Computed values

Formula; Space group; Method; Result
NaLaTc₂O₈; I4̄, No. 82; r²SCAN; "effective mass of conduction electrons within the a–b plane 1.7 mₑ; c-axis electron effective mass 7.8 mₑ"
RbCaYBr₆; P3̄1c, No. 163; r2SCAN+rVV10; "effective mass of conduction electrons within the a–b plane 6.7 mₑ; c-axis electron effective mass 13 mₑ"
K₄Tb₃HoS₈; R3̄m, No. 166; r2SCAN+rVV10; "effective mass of conduction electrons within the a–b plane 0.52 mₑ; c-axis electron effective mass 0.74 mₑ"
Cs2NiPu3O12; R-3m; r²SCAN; effective mass of conduction electrons within the a–b plane 7.4 mₑ
C₁₇H₁₆ClN₃O₂; P1̄, No. 2; r2SCAN+rVV10; "conduction-band effective mass at 3° from the a axis 3.9 mₑ; electron effective mass at 20° from [011̄] 14 mₑ; electron effective mass at 4° from [111] 40 mₑ"
Sr₄OCl₆; P6₃mc, No. 186; r2SCAN+rVV10; "effective mass of conduction electrons within the a–b plane 0.42 mₑ; c-axis electron effective mass 0.38 mₑ"
C₁₄H₁₃BrN₂O₂S; P1̄, No. 2; r2SCAN+rVV10; "conduction-band effective mass at 3° from the a axis 3.8 mₑ; effective electron mass at 5° to the ab-plane normal 8.9 mₑ"
GdTa7O19; P-6c2; r²SCAN; "effective mass of conduction electrons within the a–b plane 5.7 mₑ; c-axis electron effective mass 1.4 mₑ"
SmPN₃; C2/c, No. 15; r²SCAN; "effective electron mass at 8° to the ab-plane normal 0.48 mₑ; electron effective mass along b 2.9 mₑ; conduction-band effective mass at 8° from the a axis 3.9 mₑ"
RaBe₂N₂; I4/mcm, No. 140; r²SCAN; "effective mass of conduction electrons within the a–b plane 0.39 mₑ; c-axis electron effective mass 0.25 mₑ"
KNa₂SmI₆; R3, No. 146; r2SCAN+rVV10; "effective mass of conduction electrons within the a–b plane 7.2 mₑ; c-axis electron effective mass 11 mₑ"
WBrCl₃; P1̄, No. 2; r2SCAN+U+rVV10; "electron effective mass along b 1.3 mₑ; conduction-band effective mass at 20° from the a axis 46 mₑ"